Relaxed structures from a DFT study of the reaction chd* → cyclo[CH2CHCHCHCHCH]* + H* on Mo(110) precovered with 10.7 F per nm²

They can include metastable forms and reference structures, such as a clean host or a free molecule. Learned potentials proposed many of the starting structures, and made any amorphous part.

A slab (F12Mo64), relaxed in rev-vdW-DF2 with the first 32 atoms held:
76
Lattice="10.9074 0 0 -3.6358 10.2836 0 0 0 25" pbc="T T F"
Mo 0 0 6
Mo 2.727 0 6
Mo 5.454 0 6
Mo 8.181 0 6
Mo -0.909 2.571 6
Mo 1.818 2.571 6
Mo 4.545 2.571 6
Mo 7.272 2.571 6
Mo -1.818 5.142 6
Mo 0.909 5.142 6
Mo 3.636 5.142 6
Mo 6.363 5.142 6
Mo -2.727 7.713 6
Mo 0 7.713 6
Mo 2.727 7.713 6
Mo 5.454 7.713 6
Mo 0.909 1.285 8.226
Mo 3.636 1.285 8.226
Mo 6.363 1.285 8.226
Mo 9.089 1.285 8.226
Mo 0 3.856 8.226
Mo 2.727 3.856 8.226
Mo 5.454 3.856 8.226
Mo 8.181 3.856 8.226
Mo -0.909 6.427 8.226
Mo 1.818 6.427 8.226
Mo 4.545 6.427 8.226
Mo 7.272 6.427 8.226
Mo -1.818 8.998 8.226
Mo 0.909 8.998 8.226
Mo 3.636 8.998 8.226
Mo 6.363 8.998 8.226
Mo -0.003 0.015 10.421
Mo 2.724 0.023 10.442
Mo 5.461 0.005 10.425
Mo 8.18 0.006 10.43
Mo 3.616 5.144 10.417
Mo 0.932 5.156 10.424
Mo 4.559 2.547 10.506
Mo 7.302 2.545 10.527
Mo -0.904 2.553 10.501
Mo 1.83 2.561 10.469
Mo 6.353 5.138 10.455
Mo -1.793 5.161 10.452
Mo -2.71 7.703 10.516
Mo 0.014 7.728 10.499
Mo 2.747 7.716 10.478
Mo 5.478 7.688 10.503
Mo 5.364 3.928 12.523
Mo 3.713 1.25 12.648
Mo -0.039 3.925 12.61
Mo 2.632 3.853 12.636
Mo 8.139 3.909 12.612
Mo 1.936 6.256 12.602
Mo -1.857 9.039 12.608
Mo 0.862 8.997 12.589
Mo 3.542 9.005 12.59
Mo 6.293 9.035 12.595
Mo 0.967 1.191 12.708
Mo -0.836 6.293 12.726
Mo 4.668 6.326 12.677
Mo 6.389 1.114 12.774
Mo 9.208 1.124 12.789
Mo 7.4 6.288 12.79
F 6.65 3.188 14.014
F 2.106 8.036 14.031
F -0.537 8.172 14.035
F 2.43 2.162 14.113
F 9.493 3.263 14.099
F 4.828 8.264 14.059
F 7.606 8.387 14.087
F 7.839 0.946 14.335
F 4.987 1.068 14.332
F 5.987 5.996 14.315
F -0.228 1.047 14.374
F -2.085 6.081 14.373
